First-principles data

r²SCAN+U predicts that Sc2Ti4O9 (space group No. 9) has an average second-order on-site IFC of Sc atoms of 255 N/m, an average second-order on-site IFC of Ti atoms of 261 N/m and an average second-order on-site IFC of O atoms of 187 N/m.
r²SCAN+rVV10 gives CsGd2Ag3Se5 (space group Cmcm) an average second-order on-site IFC of Cs atoms of 33 N/m, an average second-order on-site IFC of Ag atoms of 50 N/m, an average second-order on-site IFC of Gd atoms of 105 N/m and an average second-order on-site IFC of Se atoms of 98 N/m.
r²SCAN+U predicts that MnAlO3 (space group No. 2) has an average second-order on-site IFC of Mn atoms of 327 N/m, an average second-order on-site IFC of Al atoms of 300 N/m and an average second-order on-site IFC of O atoms of 252 N/m.
DFT-r2SCAN gives aluminogermanate sodalite Li4Al3Ge3O12Cl an average second-order on-site IFC of Li atoms of 51 N/m, an average second-order on-site IFC of Al atoms of 473 N/m, an average second-order on-site IFC of Ge atoms of 634 N/m, an average second-order on-site IFC of O atoms of 303 N/m and an average second-order on-site IFC of Cl atoms of 27 N/m.
r²SCAN+rVV10 predicts that AgInSnSe4 (space group No. 82) has an average second-order on-site IFC of Ag atoms of 48 N/m, an average second-order on-site IFC of In atoms of 134 N/m, an average second-order on-site IFC of Sn atoms of 193 N/m and an average second-order on-site IFC of Se atoms of 114 N/m.
DFT-r2SCAN predicts that Mg3Mn2Al18 (space group Fd-3m) has an average second-order on-site IFC of Mg atoms of 51 N/m, an average second-order on-site IFC of Mn atoms of 149 N/m and an average second-order on-site IFC of Al atoms of 105 N/m.
DFT-r2SCAN predicts that Ca2MgMoO6 (space group P21/c) has an average second-order on-site IFC of Ca atoms of 121 N/m, an average second-order on-site IFC of Mg atoms of 173 N/m, an average second-order on-site IFC of Mo atoms of 582 N/m and an average second-order on-site IFC of O atoms of 205 N/m.
DFT-r2SCAN predicts that Cu2Al2TeSe3 (space group No. 5) has an average second-order on-site IFC of Cu atoms of 60 N/m, an average second-order on-site IFC of Al atoms of 157 N/m, an average second-order on-site IFC of Te atoms of 150 N/m and an average second-order on-site IFC of Se atoms of 143 N/m.
DFT-r2SCAN predicts that Cu2MnSiSe4 (space group No. 31) has an average second-order on-site IFC of Cu atoms of 63 N/m, an average second-order on-site IFC of Mn atoms of 92 N/m, an average second-order on-site IFC of Si atoms of 223 N/m and an average second-order on-site IFC of Se atoms of 144 N/m.
DFT-r2SCAN predicts that NZP-type sodium zirconium arsenate has an average second-order on-site IFC of Na atoms of 33 N/m, an average second-order on-site IFC of Zr atoms of 380 N/m, an average second-order on-site IFC of As atoms of 817 N/m and an average second-order on-site IFC of O atoms of 278 N/m.
DFT-r2SCAN predicts that VNiP (space group No. 62) has an average second-order on-site IFC of V atoms of 163 N/m, an average second-order on-site IFC of Ni atoms of 175 N/m and an average second-order on-site IFC of P atoms of 231 N/m.
DFT-r2SCAN predicts that BaCa2O3 (space group No. 164) has an average second-order on-site IFC of Ba atoms of 110 N/m, an average second-order on-site IFC of Ca atoms of 122 N/m and an average second-order on-site IFC of O atoms of 92 N/m.
DFT-r2SCAN predicts that orthorhombic MnCoSi (space group No. 62) has an average second-order on-site IFC of Mn atoms of 130 N/m, an average second-order on-site IFC of Co atoms of 220 N/m and an average second-order on-site IFC of Si atoms of 227 N/m.
DFT-r2SCAN predicts that gadolinia (space group No. 167) has an average second-order on-site IFC of Gd atoms of 224 N/m and an average second-order on-site IFC of O atoms of 141 N/m.
r²SCAN+rVV10 gives CsDyCdSe3 (space group No. 63) an average second-order on-site IFC of Cs atoms of 26 N/m, an average second-order on-site IFC of Dy atoms of 104 N/m, an average second-order on-site IFC of Cd atoms of 107 N/m and an average second-order on-site IFC of Se atoms of 95 N/m.
DFT-r2SCAN gives Sr2YAg5S6 (space group No. 12) an average second-order on-site IFC of Ag atoms of 56 N/m, an average second-order on-site IFC of Sr atoms of 65 N/m, an average second-order on-site IFC of Y atoms of 112 N/m and an average second-order on-site IFC of S atoms of 95 N/m.